Calculated properties

DFT (LDA) run on A15 V3Ir, iron on the iridium site, 1/8 substitution finished: mean density of states in a window of roughly ±0.4 eV centred on EF = 0.792 states/eV per atom
DFT-r2SCAN run on CaMg9Fe2 (P6/mmm) finished: mean density of states in a window of roughly ±0.4 eV centred on EF = 0.549 states/eV per atom, spin polarization near the Fermi level = -27.15 %, maximum local spin moment = 2.870 Bohr magnetons